{"compound": "tetragonal La₄YSe₅", "space_group": "No. 87", "system": "(001) face, 11.9 Å slab", "method": "HSE12s", "remark": "doubtful: it includes the strain energy of another functional's geometry", "surface energy [J/m²]": 0.50}